- unsupported 6-cation-layer ZrO<sub>2</sub> (-111) slab cleaved from the monoclinic P21/c phase, clean surfaces, 2 Y substituting for Zr and 1 O vacancy per 44 Å² cell, dopants in the central layers: PBEsol on r²SCAN+rVV10 geometries (remark: not checked against measurements) dopant solution energy (bixbyite Y<sub>2</sub>O<sub>3</sub> consumed, monoclinic ZrO<sub>2</sub> formed) 0.661 eV per Y, unsigned change in vacuum-level step relative to the undoped film 0.36 eV